DFT-r2SCAN gives an O atom (bonded to 1 Ga and 2 Zn at 1.82 to 1.91 Å) (the lower in coupling of 2 such) in amorphous GaZnO_x (Ga/Zn = 2/1) (pristine, quenched model 4) (remark: such values missed their lab check; a learned potential made the glass) a C_Q (e²qQ/h) of ¹⁷O of 4.63 MHz and an EFG tensor asymmetry of 0.28. DFT-r2SCAN predicts that the point defect Ge_i in c-BN (lowest-energy structure on the migration pathway) (remark: not checked against measurements) has a lowest eigenvalue of the elastic dipole tensor in charge state 0 (positive for lattice expansion) of 31.7 eV, an intermediate eigenvalue of the elastic dipole tensor in charge state 0 (positive for lattice expansion) of 47.9 eV and a largest principal value of the elastic dipole tensor in charge state 0 (positive for lattice expansion) of 77.1 eV. optB86b-vdW predicts that 4-layer GaS with AbbA BccB CbbC BccB stacking (stacking written from the bottom layer up, anion sites capitalized) (remark: not checked against measurements; this method probably binds layers somewhat too strongly) has an interlayer binding energy per van der Waals gap of 19.19 meV/Å^2. r2SCAN + harmonic transition-state theory gives interstitial Cl (Cl_i) diffusion in TaB2 [#191] (along the fastest axis, almost isotropic, Cl2 pressure of 1 bar, dilute-solution approximation, compound formation neglected) (remark: not checked against measurements; the real crystal is probably full of vacancies, unlike this ideal one; the small cell strains the interstitial, raising its energy; the small cell strains the saddle, raising its energy) a log₁₀ of the permeability Φ (atoms m⁻¹ s⁻¹) at 100 °C of -147.1, a log₁₀ of the permeability Φ (atoms m⁻¹ s⁻¹) at 400 °C of -74.0 and a log₁₀ of the permeability Φ (atoms m⁻¹ s⁻¹) at 800 °C of -39.9. DFT-r2SCAN predicts that an O atom (bonded to 3 Ga at 1.82 to 2.00 Å) (the 2nd highest in coupling of 3 such) in Ga2O3 in the amorphous state (pristine, quenched model 8) (remark: such values missed their lab check; a learned potential made the glass) has a C_Q (e²qQ/h) of ¹⁷O of 4.81 MHz and an EFG tensor asymmetry of 0.52. r2SCAN+rVV10 predicts that ferroelectric t-PbTiO3(001) (P4mm) between (001)-oriented copper plates with no voltage across them (17 cation planes, terminated by TiO2, fcc Cu electrodes lattice-matched to the film by strain, abrupt single-domain supercell) (remark: not checked against measurements) has a lowest eigenvalue of the in-plane strain tensor of the electrode matched to the film (tension positive) of 8.7 % and an electrode ε1 (higher principal value, matched to film, tensile +) of 8.7 %. BEEF-vdW on rescaled rev-vdW-DF2 geometries gives a single Ir_Si defect 1.9 Å beneath the Si-terminated NbSi2(10-12) surface (remark: the same calculation in rev-vdW-DF2 missed its lab check on pure metals) a ΔE_sub (Ir from Ir(s), Si to Si(s)) of 0.88 eV and an energy change on moving the impurity to this site from an equivalent site 4.1 Å below the surface of -0.58 eV. LAK on r2SCAN geometries gives a Zn atom (neighbours O at 1.92, 1.94 and 2.27 Å; H at 1.58 Å; nearest metal Zn at 2.73 Å; 1.58 Å from the defect) at interstitial H (charge -1; as H on metal; nearest metals Zn at 1.6 Å, Zn at 2.0 Å, Zn at 2.7 Å, Zn at 2.9 Å and Zn at 3.0 Å) in amorphous GaZnO_x (Ga/Zn = 1/2) (remark: such values missed their lab check; a learned potential made the glass; usually not the lowest form at this charge; includes a lasting rearrangement of the glass) a nuclear quadrupole coupling constant C_Q of ⁶⁷Zn of 36.2 MHz and an EFG tensor asymmetry of 0.80. DFT-r2SCAN predicts that the recoil ejection of F from the surface of pristine Ge(100) in the p(2×2) buckled-dimer reconstruction after an uptake of 1.6 HF nm⁻² (primary knock-on atom F in the topmost position, 1 F–Ge bond to the slab, directed along the normal toward vacuum, 1.28 nm² cell, 0 K) (remark: this method missed its lab check on differences between elements' cohesive energies) has a single-point removal energy of neutral F with no geometry optimization of 4.86 eV. RPBE + harmonic transition-state theory on rescaled r2SCAN geometries and vibrations predicts that interstitial P (P_i) diffusion in RhSi [#62] (stable site: P in place of Si, Si pushed out, slowest path, the [100] direction) (remark: not checked against measurements; the lowest interstitial has a host atom off its site, which may take a high barrier to reach; in the undisturbed crystal it would dissolve less, bind to vacancies more strongly and perhaps move faster; one saddle of the network is mostly a move of host atoms, with an assumed prefactor; one hop wasn't confirmed by a DFT saddle, so a barrier may be higher; most of the impurity would be trapped at vacancies, so a measured diffusivity would be lower; reaching this path from the most stable site may cost more) has a base-10 logarithm of the diffusivity D (m²/s) at 100 °C of -22.2, a base-10 logarithm of the diffusivity D (m²/s) at 400 °C of -15.5, a base-10 logarithm of the diffusivity D (m²/s) at 800 °C of -12.4, a diffusion activation energy Q (from the slope of the Arrhenius plot at 400 °C) of 1.12 eV and a log10 of the diffusion pre-exponential factor D0 (m²/s) at 400 °C of -7.2. ωB97M-V/SMD//B3LYP-D4 predicts that the Ge-Ge bond-breaking step in germanium etching by aqueous F⁻ (cluster model Ge(GeH3)(OH)2-GeH3) (associative pathway, 2 additional explicit waters, etchant concentration 1 mol/L) (remark: this method missed its lab check; ωB97M-V's barriers for Ge and SiGe are far above those from measured etch rates) has a gas-phase electronic contribution to the activation free energy at 25 °C of -63.3 kJ/mol, a continuum solvation term of the activation Gibbs energy ΔG‡ at 25 °C of 125.2 kJ/mol, a ΔZPVE term in ΔG‡ (25 °C) of -7.1 kJ/mol, a thermal enthalpy component of the free energy barrier at 25 °C of -1.3 kJ/mol and a ΔG‡ − ΔH‡ at 25 °C (entropic term, −TΔS‡) of 53.0 kJ/mol. rev-vdW-DF2 predicts that atomic N on the Si/Ti-terminated C54-TiSi2(131) surface (lattice labelled with a < b < c, θ = 1.4 N atoms nm⁻², preferred site) has a height of N relative to the top atomic plane of the clean surface of 0.82 Å, a N–Si nearest-neighbour distance of 1.73 Å, a N–Ti nearest-neighbour distance of 1.96 Å and a N Bader charge of -1.69 e. optB88-vdW//rev-vdW-DF2 gives CH3 adsorbed on Ir(111) precovered with 7.8 Cl per nm² (1.03 nm² cell) (remark: the same calculation in rev-vdW-DF2 missed its lab check on clean surfaces; the layer rearranges into a higher form than its reference, and a lower one may exist; the search may have missed a lower arrangement of the layer) an E_ads (negative if bound) of -1.75 eV and an adsorption energy difference from the bare surface (positive if weaker) of 0.45 eV. DFT-r2SCAN gives Pt diffusion via vacancies in WC [#187] (substitutional on the W site, paired with a W vacancy, chemical potentials limited by the elemental phases or spontaneous vacancy formation, competing compounds neglected) (remark: this method missed its lab check; diffusion in real samples may be far faster) a Q with thermal equilibrium vacancies (W-rich limit) of 9.65 eV and a Q with thermal equilibrium vacancies (C-rich limit) of 9.19 eV. harmonic transition-state theory on rev-vdW-DF2 predicts that the reaction Mo((CH3)3CN)2(N(CH3)2)* → Mo((CH3)3CN)2* + N(CH3)2* on Si-terminated Mo5Si3(110) (remark: this method missed its lab check on barriers) has a log10 of the rate constant of the forward reaction in s⁻¹ at 200 °C of 11.8, a log10 of the rate constant of the forward reaction in s⁻¹ at 300 °C of 12.1, a log10 of the rate constant of the forward reaction in s⁻¹ at 400 °C of 12.3 and a log₁₀(k_−1/s⁻¹), reverse step, per site with θ = 1 for each reacting adsorbate, T = 300 °C of -1.0. DFT-r2SCAN predicts that an O atom (bonded to 2 In and 2 Ga; to 1 In and 2 Ga without the defect; 2.87 Å from the defect) at interstitial H (charge -1; as a hydroxyl; nearest metals Ga at 2.3 Å, In at 2.5 Å, In at 2.5 Å, In at 2.8 Å and Ga at 3.1 Å) in amorphous In-Ga oxide (In:Ga = 1:2) (remark: such values missed their lab check; a learned potential made the glass; metals trap two of the electrons, and in HSE06 such forms are almost never as stable as charge +1; includes a lasting rearrangement of the glass) has a C_Q (e²qQ/h) of ¹⁷O of -2.41 MHz and an EFG tensor asymmetry of 0.49. HSE06 on r2SCAN geometries predicts that an O atom (bonded to 2 Ga and 1 Zn at 1.84 to 1.90 Å) in amorphous 2:3:1 indium-gallium-zinc oxide (pristine, quenched model 5) (remark: such values missed their lab check; a learned potential made the glass) has a C_Q (e²qQ/h) of ¹⁷O of 5.70 MHz. DFT-HSE06 gives the point defect C_O in rutile SnO2 [#136] (total spin moment of 1 μB in the +5 charge state and 0 μB in the +4 charge state, with a metastable structure in the +4 charge state) (remark: it has rearranged away from the named sites; one charge is never the lowest (negative U); the same atoms are lower as another defect; an unsure charge correction) a total mass-weighted distortion ΔQ (+5/+4) of 4.44 amu^½ Å and a maximum ionic displacement between the +5 and +4 charge states of 0.26 Å. DFT-PBEsol predicts that rutile TiO2 with 2 Ti replaced by Ga and 1 oxygen vacancy in a supercell of 8 formula units (lowest-energy configuration found, (101) film coherently strained to MoO2, space group P1, ideal rutile axes) (remark: not checked against measurements; for one orientation of the dopants; the film keeps a shear from its dopants' order) has a unit-cell dimension a of 4.624 Å, a lattice parameter b of 4.848 Å and a length of lattice vector c of 2.935 Å. ωB97M-V without VV10//ωB97X-D3(BJ) predicts that gaseous RuH(iPr-amd)(CO)2 (name: dicarbonyl(N,N'-diisopropylacetamidinato)hydridoruthenium) has a permanent electric dipole moment of 3.85 D. r2SCAN+rVV10 gives the band of the O-H stretch of OH bonded to Ga and In (one mode per cell) at the reacting site after the step O-HfCl3* + H2O → O-HfCl2(OH)* + HCl (earlier: HfCl4 binds at O-H and loses Cl as HCl) on amorphous InGaZnO4 slab bearing 6.9 OH per square nanometer of surface (lateral cell size 1.2 nm²) (remark: not checked against measurements; one small patch, and a learned potential made the glass; other bonds also changed, which the equation doesn't show; the product may have lower forms) an IR intensity per cell from the dynamic dipole normal to the surface of 20 km/mol. rev-vdW-DF2 predicts that the reaction Rh(C2H4)2(acac)* → Rh(C2H4)2* + acac* on Rh(211) precovered with 1.7 acac per nm² (1.78 nm² cell, acac: acetylacetonate) (remark: this method missed its lab check on clean surfaces' barriers; a lower path may have been missed; DFT didn't follow the whole path) has an activation energy from the adsorbed reactant of 0.57 eV. r2SCAN on PBEsol geometries predicts that randomly distributed substitutional In on Si sites in NiSi [#62] (c = 3.1/100 per lattice site, or 6% relative to Si sites only) has an approximate Ni share of the projected DOS at the Fermi level of 80 %, an approximate Si share of the projected DOS at the Fermi level of 18 % and an approximate In share of the projected DOS at the Fermi level of 2 %. PBEsol ΔSCF on r2SCAN+rVV10 geometries gives a C atom (in C2H5Zn; bonded to 2 H, C and Zn) of reacted ZnEt2 (split into C2H5Zn (on Cu and O) and C2H5O (with O from the slab, with no bond to the surface)) on clean (111)-oriented Cu2O surface (areal coverage of 0.81 per square nanometer) (remark: its lab check passed, but had no case like this; another termination may be more stable; the surface is metastable, as it has a lower form; includes a rearrangement of the slab; other products may be lower) a C 1s binding energy (referenced to the vacuum level of the adsorbate-free surface, calibrated to one measured line) of 289.35 eV. PBEsol on rescaled r2SCAN geometries gives an additional C atom in a-Ta4N5 (single-cell result, most stable binding site, local environment Ta 2.11, 2.18, 2.22, 2.24, 2.26 Å, without zero-point energy) (remark: not checked against measurements; a cell of the glass isn't fully settled; a most stable site has a host atom moved to another place, and a lower one may have been missed; a learned potential made the glass) a lowest-energy-site solution energy per atom vs. diamond of -0.35 eV. LAK on r2SCAN geometries gives an In atom (neighbours O at 2.12, 2.14, 2.18, 2.21 and 2.25 Å; nearest metal In at 3.27 Å; 4.9 Å from the defect) at an O vacancy (charge +1; the missing O was bonded to 2 In, 1 Ga and 1 Zn; nearest metals Zn at 1.9 Å, Ga at 2.0 Å, In at 2.5 Å, In at 2.7 Å and Ga at 3.2 Å) in amorphous In-Ga-Zn oxide (In:Ga:Zn = 4:1:1) (remark: a learned potential made the glass; the structure isn't a minimum in HSE06; this form is never the stable one in HSE06) a s-orbital spin population in the atom's PAW sphere of 0.001 electrons, an on-site p spin magnetisation within the PAW radius of 0.001 electrons and a spin-up minus spin-down d occupation in the atom's PAW sphere of 0.001 electrons. transition-state theory on rev-vdW-DF2//r2SCAN+rVV10 gives the etch step (*NH)(*O)2SiF + HCl(g) → (*NH)(*O)SiClF + *OH (HCl breaking the Si-O back bond; NH in place of one of the site's O neighbours) on OH-terminated SiO2(101) (α-cristobalite, single silanols, 4.9 OH nm⁻²) (periodic slab with a lateral area of 1.63 nm²) (remark: r2SCAN+rVV10 missed its lab check on barriers) a log₁₀ of the barrier-crossing rate (s⁻¹ per free site) from the gas phase at 25 °C and 1 Torr of -18.1, a log₁₀ of the barrier-crossing rate (s⁻¹ per free site) from the gas phase at 250 °C and 1 Torr of -9.3, a log₁₀ of the barrier-crossing rate (s⁻¹ per free site) from the gas phase at 600 °C and 1 Torr of -4.6, a decadic logarithm of the barrier-crossing rate constant in s⁻¹ from the adsorbed state at 25 °C of -13.2, a decadic logarithm of the barrier-crossing rate constant in s⁻¹ from the adsorbed state at 250 °C of -2.3 and a decadic logarithm of the barrier-crossing rate constant in s⁻¹ from the adsorbed state at 600 °C of 3.4. LAK on r2SCAN geometries predicts that an O atom (bonded to 2 In and 1 Ga; 3.15 Å from the defect) at an O vacancy (charge 0; the missing O was bonded to 3 Ga; nearest metals Ga at 1.5 Å, Ga at 1.8 Å, Ga at 2.4 Å, Ga at 2.9 Å and In at 3.6 Å) in amorphous InGaO_x (In/Ga = 1/5) (remark: such values missed their lab check; a learned potential made the glass) has a C_Q (e²qQ/h) of ¹⁷O of 4.13 MHz. TASK on r2SCAN geometries gives cubic SrTiO3 (Pm-3m) doped with Ge on 3.7% of the Ti sites (6.2×10²⁰ cm⁻³) (periodically repeated neutral dopants, lattice constants fixed at the undoped r2SCAN values, no SOC) (remark: not checked against measurements) a zone-folding-corrected conduction-band group velocity relative to the undoped band's, at the Fermi level that one electron per dopant would give of 1.01, a conduction-band unfolding weight at the nominal Fermi energy for one electron per impurity of 80 %, a relative Ge weight in conduction-band states at the one-electron-per-dopant filling level of 0.0 % and a wavefunction weight of the undoped conduction band on the replaced atom, at the nominal Fermi level for one electron per impurity atom of 3.6 %. PBE0-D3(BJ)/SMD//B3LYP-D4 gives the aqueous oxidation of the Si-Si bond of Si(OH)3-SiH2PH2 (a cluster model of phosphorus-doped silicon) by peracetic acid (reactants plus 3 explicit H2O, etchant conc. 1 M, multistep oxidative route) (remark: this method missed its lab check; the change with temperature is unreliable) a log10 of the Eyring rate constant per bond (s⁻¹) at 80 °C and 1 M etchant of 0.0. r2SCAN on HSE06 geometries predicts that the (La_Hf–F_O) defect complex in ordered Hf0.5Zr0.5O2 [#7] (polar orthorhombic phase, Hf and Zr in alternate (001) planes, charge -1, spin 1/2, on the O site with 1 Hf and 2 Zr at a mean 2.11 Å, about C1 symmetry, nucleus: Zr with 7 O at 2.07 to 2.21 Å, 3.31 Å from the atom with the most spin) has a ∫(ρ↑ − ρ↓) dV over the atom's Voronoi cell of 0.102 electrons. HISS predicts that O-deficient site (V_O) with added H close to the a-HfO2/a-InGa3Zn2O8 interface (in the amorphous HfO2, 2.0 Å away from interface 1) (remark: one site in one model; includes a wider rearrangement of the stack; a lower structure may be missing; the passivant doesn't stay bonded at the defect; its depth differs with its charge; not checked against measurements) has an energy required to remove the H atom to a free atom, with the Fermi level at the VBM of amorphous InGa3Zn2O8 of 6.25 eV, a binding energy with respect to atomic H (positive = exothermic binding) at EF = EV + Eg/2 of amorphous InGa3Zn2O8 of 4.35 eV and an E_bind of H (isolated-atom reference, positive = stable against loss of the atom), EF at the amorphous InGa3Zn2O8 CBM of 2.44 eV.